Crystal & Symmetry & Case & Theory & Remark & Result \\
\hline
quartz (silica) & P3$_{2}$21, no. 154 & potassium interstitial adjacent to magnesium substituting for silicon, lowest formation energy configuration for each q & DD-r2SCAN & not checked against measurements & trap level E$_{t}$ − E$_{v}$ (0/-) 4.05 eV \\
monoclinic HfO2 & P21/c & Sn on Hf's site next to Ta on Hf's site, net spin 0 μB at charge -1 and 1 μB at charge -2, in a metastable form at charge -1 & HSE06 hybrid DFT & - & trap level E$_{t}$ − E$_{v}$ (-/2-) 4.96 eV; trap depth E$_{c}$ − E$_{t}$ (-/2-) 0.76 eV \\
beta-Ga2O3 & C2/m & Ca on Ga's site next to Mg on Ga's site, in its lowest form at each charge & HSEsol & the pair may not be bound; its two charges lie on unlike sites or axes; not checked against measurements & trap level E$_{t}$ − E$_{v}$ (0/-) 1.19 eV; dε(0/-1)/dP, referenced to the VBM 3 meV/GPa; ∂(E$_{CBM}$ − ε(0/-1))/∂P 41 meV/GPa \\
ζ-niobium(V) oxide & - & silver interstitial & r2SCAN with HSE06 band edges & a lower state may be missing; less sure for a partly filled d or f shell; a charge may not be stable; the host's gap is unsure & trap level E$_{t}$ − E$_{v}$ (3+/2+) 1.37 eV; trap depth E$_{c}$ − E$_{t}$ (3+/2+) 2.69 eV; trap level E$_{t}$ − E$_{v}$ (2+/+) 1.48 eV; trap depth E$_{c}$ − E$_{t}$ (2+/+) 2.58 eV \\
rhombohedral BTO & R3m, no. 160 & platinum interstitial & r2SCAN with HSE06 band edges & a lower state may be missing; spin-orbit coupling matters here, and is left out; less sure for a partly filled d or f shell; the host's gap is unsure & trap level E$_{t}$ − E$_{v}$ (4+/3+) 0.72 eV; trap depth E$_{c}$ − E$_{t}$ (4+/3+) 3.24 eV; trap level E$_{t}$ − E$_{v}$ (3+/2+) 1.03 eV; trap depth E$_{c}$ − E$_{t}$ (3+/2+) 2.93 eV \\
cubic yttria & Ia$\bar{3}$, no. 206 & silicon substituting for yttrium adjacent to fluorine substituting for oxygen, lowest formation energy configuration for each q & r2SCAN meta-GGA & not checked against measurements & trap level E$_{t}$ − E$_{v}$ (0/-) 4.23 eV; dε(0/-1)/dP, referenced to the VBM 51 meV/GPa; ∂(E$_{CBM}$ − ε(0/-1))/∂P -24 meV/GPa \\
gallium arsenide (GaAs) & - & missing arsenic atom adjacent to antisite gallium on the arsenic sublattice, total spin moment of 0 μB in the +1 charge state and 1 μB in the 0 charge state, with a metastable structure in the 0 charge state & r2SCAN meta-GGA & this method missed its lab check & trap level E$_{t}$ − E$_{v}$ (+/0) 0.20 eV; trap depth E$_{c}$ − E$_{t}$ (+/0) 0.76 eV \\
monoclinic zirconium dioxide & - & carbon substituting for oxygen, O sublattice position coordinated by 3 Zr atoms, mean separation 2.09 Å, total spin magnetization 1 μB (charge state +5), 0 μB (charge state +4), metastable state of the +5 defect & HISS & it has rearranged away from the named sites; one charge is never the lowest (negative U); this method missed its lab check & trap level E$_{t}$ − E$_{v}$ (5+/4+) 1.97 eV; trap depth E$_{c}$ − E$_{t}$ (5+/4+) 4.16 eV \\